Crystal, Symmetry, Case, Method, Result, experiment
rhombohedral RbGeI3, "R3m, #160", -, r2SCAN, theoretical density 4.132 g cm⁻³; mean NN distance 3.011 Å; unit cell dimension a 8.337 Å; c-axis lattice parameter 10.79 Å; mean bond length between the Rb site and its 3 nearest neighbours 4.035 Å, -
BaCaHf2O6, Pmm2, -, PBE, theoretical density 7.269 g cm⁻³; mean NN distance 2.175 Å; unit cell dimension a 4.149 Å; lattice parameter b 8.281 Å; c-axis lattice parameter 4.192 Å; mean bond length between the Hf site and its 5 nearest neighbours 2.069 Å, -
SnCdSSe, Pmm2, -, PBE, theoretical density 4.422 g cm⁻³; mean NN distance 2.679 Å; unit cell dimension a 4.344 Å; lattice parameter b 4.598 Å; c-axis lattice parameter 6.434 Å; mean bond length between the Sn site and its 4 nearest neighbours 2.864 Å, -
alpha-quartz SiO2, -, pressurized to 5 GPa, PBE, theoretical density 2.788 g cm⁻³; mean NN distance 1.620 Å; shortest distance between silicon and a neighbouring atom 1.620 Å, "SiO2 (β-quartz (low-temperature, trigonal), P3121) at ambient pressure: density = 2.65 g/cm³ (298 K)"
tetragonal Lu3InN4, "I4/mmm, #139", -, PBEsol, theoretical density 11.11 g cm⁻³; mean NN distance 2.330 Å; unit cell dimension a 4.700 Å; c-axis lattice parameter 9.412 Å; mean bond length between the Lu site and its 6 nearest neighbours 2.345 Å, -
trigonal ZrSiGe2, "P3m1, #156", -, PBEsol, theoretical density 4.543 g cm⁻³; mean NN distance 2.489 Å; unit cell dimension a 3.962 Å; c-axis lattice parameter 21.34 Å; mean bond length between the Zr site and its 4 nearest neighbours 2.620 Å, -
monoclinic GaAlNSb, "Cm, #8", -, PBE, theoretical density 5.081 g cm⁻³; mean NN distance 2.124 Å; unit cell dimension a 14.78 Å; lattice parameter b 3.157 Å; c-axis lattice parameter 7.194 Å; interaxial angle β in the conventional cell 115.2 °, -
monoclinic ordered Hf0.5Zr0.5O2, "C2, #5", -, PBEsol, theoretical density 8.441 g cm⁻³; mean NN distance 2.055 Å; unit cell dimension a 10.09 Å; lattice parameter b 10.09 Å; c-axis lattice parameter 7.216 Å; interaxial angle β in the conventional cell 134.3 °, -